Simulation summary

| formula | space group | theory | remark | excess enthalpy over a mechanical mixture of I-42m AgCd2GaS4 and I-42m AgCd2GaSe4 [meV atom⁻¹] |
|---|---|---|---|---|
| AgCd2GaSe2S2 | Fmm2 | r2SCAN+D3(BJ)-ATM | doubtful: it includes the strain energy of another functional's geometry | 5.047 |
| AgCd2GaSe3S | Cm | HSE06 | doubtful: it includes the strain energy of another functional's geometry | 3.140 |